Simulation summary

According to DFT-r2SCAN, Mg2NiCd (space group Fm-3m) (on the lattice of Mg2NiCu) (remark: doubtful) has a Hill shear modulus of 42.33 GPa, a Young's modulus (Voigt–Reuss–Hill average) of 115.2 GPa and a ν_VRH of 0.361. At the PET-OMat-S (machine-learned potential) level, NaInMoF6 (space group P312) (lattice fixed to that of NaInTiF6) shows a Hill shear modulus of 9.43 GPa, a Young's modulus (Voigt–Reuss–Hill average) of 25.26 GPa, a C11 of 47.35 GPa, a C12 of 27.53 GPa, a C13 of 19.53 GPa and a C33 of 26.03 GPa. At the DFT-r2SCAN level, Ni7Si (space group P-6m2) (remark: doubtful) shows a Hill shear modulus of 86.65 GPa, a Young's modulus (Voigt–Reuss–Hill average) of 230.0 GPa, a C11 of 366.3 GPa, a C12 of 157.5 GPa, a C13 of 144.8 GPa and a C33 of 369.8 GPa. At the PET-MAD-S 1.6 (machine-learned potential) level, Rb2AsGeH (space group P21/m) shows a Hill shear modulus of 14.64 GPa, a Young's modulus (Voigt–Reuss–Hill average) of 36.09 GPa, a ν_VRH of 0.233, a longitudinal sound velocity vl (polycrystalline) of 3.353 km s⁻¹, a shear sound speed (polycrystalline) of 1.979 km s⁻¹ and a Debye temperature from elastic wave velocities of 214.0 K.